Calculated properties

Task: estimate the mBEEF result for MgPbSe2 in R3m (remark: doubtful: it includes the strain energy of another functional's geometry).
Answer: E<sub>f</sub> -0.84 eV per atom

Q: What does DFT (LDA) give for Cd substituting for Mg (CdMg) in MgHfZn<sub>2</sub> in No. 225 (1 in 8)?
A: The near-Fermi-level density of states (DOS, window half-width ≈ 0.4 eV) is 0.343 states/eV per atom.

Q: What does DFT-PBEsol give for a neutral Cu-on-Ce antisite in CeCu2In in Fm-3m (32-atom cell)?
A: The near-Fermi-level density of states (DOS, window half-width ≈ 0.4 eV) is 1.877 states/eV per atom, the DOS spin polarization near E<sub>F</sub> is 33.63 % and the maximum local spin moment is 0.382 Bohr magnetons.

Task: estimate the DFT-PBEsol result for a neutral As vacancy (4-fold site) in LaCuCdAs2 in P3m1 (45-atom cell, from the pure elements) (remark: doubtful).
Answer: E<sub>f</sub> 2.13 eV

Task: estimate the DFT-r2SCAN result for Sb<sub>3</sub>TeSe in No. 10.
Answer: E<sub>f</sub> -0.08 eV per atom

Q: What does WC give for RhGe<sub>4</sub> in No. 152?
A: The near-Fermi-level density of states (DOS, window half-width ≈ 0.4 eV) is 0.265 states/eV per atom.

Task: estimate the DFT-r2SCAN result for a (100)-oriented slab of Ta<sub>6</sub>Ru<sub>5</sub>Rh (about 12 Å thick ({110} on the underlying tetragonal axes), with Co for the outermost Ru).
Answer: work function Φ 4.21 eV

Q: What does DFT-PBEsol give for Ag<sub>5</sub>Cu<sub>4</sub>(1 0 1) surface in No. 139 (11.3 Å film)?
A: The surface formation energy is 1.35 J/m².

Q: What does MACE-MPA-0 (machine-learned potential) give for Gd substituting for Nb in Nb3S4 in P63/m (1 in 12)?
A: The substitutional energy is -0.66 eV.

Task: estimate the DFT (LDA) result for tetragonal Na<sub>3</sub>SbS<sub>4</sub> in No. 114.
Answer: calculated E<sub>gap</sub> 1.85 eV

Task: estimate the DFT-PBEsol result for Al substituting for Zn (AlZn) (site 1 of 4) in Ir<sub>2</sub>AgZn<sub>9</sub> in No. 123 (1 in 36).
Answer: substitutional energy 0.08 eV

Q: What does DFT (LDA) give for ZrBi(0 0 1) surface in No. 129 (6.3 Å film)?
A: The calculated E<sub>gap</sub> is 0.00 eV.